DFT results

Compound, Space group, Functional, Remark, Result
UTe2Cl2, C2/m, r²SCAN+rVV10, -, energy above hull 54 meV/atom; cohesive energy 4.15 eV/atom; density 5.89 g/cm³; formation energy with spin-orbit coupling -1.415 eV/atom
Rh2WO6 (rhodium tungsten oxide), P42/mnm, r2SCAN, -, permittivity at 633 nm (ε1) 14; permittivity at 633 nm (ε2) 8.7
intermetallic La2RuZn2, C2/m, r2SCAN, -, elastic constant (C11) 77.7 GPa; elastic constant (C12) 46.9 GPa; elastic constant (C13) 38.7 GPa; elastic constant (C22) 87.4 GPa; elastic constant (C23) 43.6 GPa; elastic constant (C33) 87.2 GPa
Sc2P3N7, P-421m, r2SCAN, -, electron mass (in the ab plane) 1.1 m_e; electron mass (along c) 2.1 m_e
CePd6Cd, P4/mmm, r2SCAN, -, mean interband ε2 from 800 to 2500 nm 31
DyAsO4 (dysprosium arsenate), I41/amd, r2SCAN, -, mean electron mass 0.47 m_e
Ce2OSe2, Ibam, HSE06, -, calculated least direct gap 1.33 eV
Mg4NiSb (magnesium nickel antimonide), Immm, r2SCAN, elastically unstable, density 3.70 g/cm³